* RhMn3Te8 (space group R-3m), sheet, 1 layer: r²SCAN+rVV10 total magnetic moment per atom 0.72 μB per atom
* HfMgAs2 (space group #166): r²SCAN+D3(BJ) V/N 20.1 Å³ per atom